RPA@r2SCAN run on Mo3Ru2Ni in P-6m2 finished: E_f = 0.13 eV per atom
AM05 run on V-Co-Al compound V2Co3Al in P4/mmm (remark: doubtful: it includes the strain energy of another functional's geometry) finished: E_f = -0.24 eV per atom
optB88-vdW run on Cs4TeSeS4 in Cm finished: E_f = -1.05 eV per atom
PET-OMat-S (machine-learned potential) run on Hg2Cd2SeTe3 in P3m1 finished: E_f = -0.31 eV per atom
rVV10 run on TeP2O6F2 in P-3 finished: E_f = -1.99 eV per atom
PET-OMAD-S (machine-learned potential) run on AuIn4AlTe8 (gold indium aluminum telluride) in P-42m finished: E_f = -0.26 eV per atom
MS2 run on CdBe4S4Se in I-4m2 (remark: doubtful: it includes the strain energy of another functional's geometry) finished: E_f = -0.99 eV per atom
PET-OMAD-S (machine-learned potential) run on In3NbS4 (indium niobium sulfide) in I-43m finished: E_f = -0.51 eV per atom